Simulation summary

transition-state theory on PBEsol with r2SCAN+rVV10's prefactor predicts that a lone Cu adatom on an In-doped Cu(111) surface (1/4 of top-layer sites substituted) (remark: not checked against measurements; the added element's arrangement is assumed; the prefactor is assumed, and may be tenfold off) has a rate per path of exchange with a surface atom (25 °C) of 0.0061 s⁻¹, a rate per path of exchange with a surface atom (100 °C) of 5.4 s⁻¹, a rate per path of exchange with a surface atom (250 °C) of 13000 s⁻¹ and a rate per path of exchange with a surface atom (400 °C) of 920000 s⁻¹. transition-state theory on r2SCAN+rVV10 with PBEsol's prefactor gives Rh_1 on Mo(100) (remark: this method missed its lab check on barriers; probably depends on the cell's size; the slab's magnetism may be an artefact; the prefactor is assumed, and may be tenfold off) a rate per path of exchange with a surface atom (25 °C) of 3.1e-07 s⁻¹, a rate per path of exchange with a surface atom (100 °C) of 0.0019 s⁻¹, a rate per path of exchange with a surface atom (250 °C) of 41 s⁻¹ and a rate per path of exchange with a surface atom (400 °C) of 10000 s⁻¹. transition-state theory on PBEsol with r2SCAN+rVV10's prefactor predicts that a single copper adatom on one pseudomorphic layer of Cu on W(110) (remark: not checked against measurements; the added element's arrangement is assumed; the prefactor is assumed, and may be tenfold off; only a scale, as the barrier is under 3 kT) has a rate per path of exchange with a surface atom (25 °C) of 1.5e+12 s⁻¹, a rate per path of exchange with a surface atom (100 °C) of 1.6e+12 s⁻¹, a rate per path of exchange with a surface atom (250 °C) of 1.7e+12 s⁻¹ and a rate per path of exchange with a surface atom (400 °C) of 1.8e+12 s⁻¹.